Computed values

1. rhodium (Fm-3m, #225), randomly distributed substitutional I on Rh sites, 5.8 per 100 lattice sites: DFT-PBEsol typical nearest-neighbour I–I separation 3.56 Å, typical shortest I–Rh distance for each I atom 2.65 Å, typical nearest-neighbour Rh–Rh separation 2.64 Å